Calculated properties

reaction Cu(dmap)* + H* → Cu* + Hdmap* on Al-terminated θ-CuAl2(001), Hdmap: 1-dimethylamino-2-propanol, dmap: 1-dimethylamino-2-propoxide | rev-vdW-DF2 (remark: the saddle is only one stage's, and another may be higher; DFT didn't follow the whole path) | TS Cu···N distance (bond cleavage): 2.06 angstrom | oxygen-hydrogen distance in the activated complex (bond being formed): 1.32 angstrom | transition-state imaginary-mode wavenumber with immobile slab atoms, sign dropped: 1214 1/cm | net Bader charge of the adsorbate at the transition state: -0.99 e | ΔZPE‡ (forward): -0.08 eV